interstitial fluorine in amorphous gallium zinc oxide (Ga:Zn = 2:1), fluoride site in the -1 state, F bound to 2 Ga (1.98, 2.04 Å), EF at the CB edge, ref. ½F2
functional: hybrid DFT (HSE06)
remark: a learned potential made the glass; not checked against measurements; one site in one model
E_form, charge state -1: -3.27 eV